Calculated properties

| formula | functional | depth of the (+/−) level [eV] | correlation energy (U) [eV] | optical ionization energy [eV] |
|---|---|---|---|---|
| strained Al48N48:Sn with ε = +1% | VASP (PBEsol, Makov-Payne) | 0.656 | -0.242 | 1.82 |